orthorhombic PBr<sub>5</sub> (space group Pbcm) by r²SCAN+rVV10 → phosphorus phonon band centre 396 cm-1, bromine phonon band centre 103 cm-1